DFT results

Mg4CdGeS4Te2 (space group No. 8); PET-MAD-S 1.6 (machine-learned potential); mean atomic volume 21.4 A^3/atom
RhNiCuZn (space group F-43m); r²SCAN; mean atomic volume 12.2 A^3/atom
SrCuCrAs2 (space group No. 119); MACE-MPA-0 (machine-learned potential); mean atomic volume 20.7 A^3/atom
SrCaTi2O6 (space group No. 121); PBEsol; mean atomic volume 11.4 A^3/atom
Pd2OCl2 (palladium(II) oxychloride) (space group No. 141); MACE-MPA-0 (machine-learned potential); mean atomic volume 22.1 A^3/atom
Ti2WP2 (space group No. 127); HSE06; mean atomic volume 13.9 A^3/atom
LaIrGe2 (space group No. 63); PET-OMAD-S (machine-learned potential); mean atomic volume 20.5 A^3/atom
CaTaN2 (space group No. 166); rev-vdW-DF2; mean atomic volume 12.0 A^3/atom
Sc8AgGa2 (space group No. 12); PBEsol; mean atomic volume 21.3 A^3/atom
ZrSe2I2 (space group No. 12); PET-MAD-S 1.6+D3(BJ) (machine-learned potential); mean atomic volume 32.3 A^3/atom
RhAg2F8 (space group C2/m); SevenNet-0 (machine-learned potential); mean atomic volume 15.2 A^3/atom
Ti2MoCu (space group No. 123); PET-MAD-S 1.6 (machine-learned potential); mean atomic volume 15.0 A^3/atom
CrCoNiPt (space group Pmmm); HISS (remark: doubtful); mean atomic volume 14.1 A^3/atom
Be6Hg2MgZn3Te12 (space group No. 8); HSE06; mean atomic volume 26.9 A^3/atom
CdAl4As4S (space group No. 8); PBEsol; mean atomic volume 23.2 A^3/atom
WSiC2 (space group R3m); r²SCAN; mean atomic volume 11.6 A^3/atom
Hf3TaSiGe (space group No. 39); HSE06; mean atomic volume 18.2 A^3/atom
Ag8Al (space group No. 139); PET-OMAD-S (machine-learned potential); mean atomic volume 16.4 A^3/atom
YBiSb4O8BrCl (space group No. 107); SevenNet-0 (machine-learned potential); mean atomic volume 16.8 A^3/atom
Sn2HgBi2 (space group P4/mbm); PET-OMat-S (machine-learned potential); mean atomic volume 32.2 A^3/atom
YPt2Ga (space group No. 194); SevenNet-l3i5 (machine-learned potential); mean atomic volume 19.1 A^3/atom
Cs4Na4Tl4BiSb3 (space group R3m); r²SCAN; mean atomic volume 40.2 A^3/atom
Hf4ZrC5 (space group I4/m); PET-OMat-S (machine-learned potential); mean atomic volume 12.6 A^3/atom
MgTaRu2 (space group No. 225); PET-OMAD-S (machine-learned potential); mean atomic volume 14.8 A^3/atom